uncovered W(110) vs. NH2/NH-terminated amorphous Si3N4 (4.3 and 4.3 per nm² respectively), initial uptake of tetrakis(tert-butoxo)hafnium after the inhibitor trimethoxy(propyl)silane (100 Pa; a full layer wherever it stays), p_precursor = 10 Pa / transition-state theory on r2SCAN+rVV10 (no better than guessing on published processes) (remark: this method missed its lab check on sticking probabilities; first steps on ideal surfaces, not a film's selectivity; one patch of a glass that a learned potential made; the slab has a lower form; this approach missed its lab check on selectivity) / log10 of the uptake rate on W(110) over that on Si3N4 (150 °C): -20.6